Computed values

Calculations on the aqueous [CoBr(H2O)5]⁺ ion (octahedral, quartet) with B3LYP-D4/C-PCM with no outer waters yield a bond length from Co to Br of 2.541 Å, a shortest bond length from Co to water of 2.134 Å and a longest bond length from Co to water of 2.151 Å.